Calculated properties

| Formula | Symmetry | System | Theory | Result |
|---|---|---|---|---|
| Ca-In compound CaIn2 | P63/mmc | (10-12) surface plane, top layer In, then In and 2 Ca | r²SCAN | shift of the outer In atoms toward the vacuum, relative to the slab midplane -0.49 Å |
| yttrium iodide (YI3) | R-3 | (10-17) surface plane, top layer I, then I and Y | r²SCAN+rVV10 | shift of the outer I atoms toward the vacuum, relative to the slab midplane -0.06 Å |
| strontium scandate (SrSc2O4) | Cmcm | (100) surface plane, top layer SrSc2O4, then SrSc2O4 | r²SCAN | shift of the outer Sr atoms toward the vacuum, relative to the slab midplane 0.21 Å; shift of the outer Sc atoms toward the vacuum, relative to the slab midplane -0.26 Å |
| BaAu3Ge | P4/nmm | (100) surface, ending in half a plane of Au over BaAuGe | r²SCAN | shift of the outer Au atoms toward the vacuum, relative to the slab midplane -0.41 Å |
| CaPbO3 | Pnma | (100) surface, ending in 2 O over CaO | r²SCAN | shift of the outer O atoms toward the vacuum, relative to the slab midplane -0.26 Å |
| potassium bismuth copper sulfide KBi2CuS4 | Cmc21 | (110) surface plane, top layer S, then K | r²SCAN | shift of the outer S atoms toward the vacuum, relative to the slab midplane -0.06 Å |
| scandium niobium silicide Sc2Nb3Si4 | Pnma | (100) surface plane, top layer a half layer of Sc, then Si | r²SCAN | shift of the outer Sc atoms toward the vacuum, relative to the slab midplane -0.26 Å |
| magnesium cadmium zinc selenide MgCdZn2Se4 | I-42m | (102) surface plane, top layer MgCdZn2Se4, then MgCdZn2Se4 | r²SCAN+rVV10 | shift of the outer Se atoms toward the vacuum, relative to the slab midplane 0.16 Å; shift of the outer Cd atoms toward the vacuum, relative to the slab midplane -0.46 Å; shift of the outer Zn atoms toward the vacuum, relative to the slab midplane -0.51 Å; shift of the outer Mg atoms toward the vacuum, relative to the slab midplane -0.40 Å |